Simulation summary

tetragonal BaAuGa₂Si in I4mm, No. 107 | r²SCAN | ρ0λ along c 33.54 10⁻¹⁶ Ω m²
tetragonal YCuNiP₂ in I4̄m2, No. 119, fixed CaCuNiP₂ cell | PBEsol | ρ0λ along c 7.977 10⁻¹⁶ Ω m²
tetragonal Ba₂N in P4/nmm, No. 129, fixed Ba₂O cell | r²SCAN | ρ0λ along c 298.2 10⁻¹⁶ Ω m²
rhombohedral Ag₂Ni₃In in R3̄m, No. 166, fixed Mg₂Ni₃In cell | PBEsol | ρ0λ along c 11.87 10⁻¹⁶ Ω m²